{"compound": "SiGe2N4", "space_group": "P21/m", "method": "LDA", "direction-averaged hole mass m_h (harmonic mean) [mₑ]": 1.310}
{"compound": "Al3Ga3NAs5", "space_group": "Pmm2", "system": "+1.6% (001) biaxial strain", "method": "MACE-MPA-0 (machine-learned potential)", "strain energy [meV/atom]": 2.844, "average in-plane normal stress (+ tensile, − compressive) [GPa]": 1.330}